First-principles data

Within r²SCAN on r²SCAN+rVV10 geometries, a surface Y atom (bonded to 5 O, and to F of the adsorbate; 1.5 Å below the adsorbate-free surface's top heavy atom) beside reacted hexafluoroacetylacetone (enol) (split into C5HF6O2 (on Y) and H (on O)) on fluorinated (111)-oriented bixbyite Y₂O₃ surface with 3.1 μ-F per nm² (areal coverage of 0.52 per square nanometer) (remark: other products may be lower) is found to have a Q_Bader of Y (ground state) of 2.21 e and a Bader atomic charge q(Y) in the core-hole final state, hole charge counted of 2.52 e.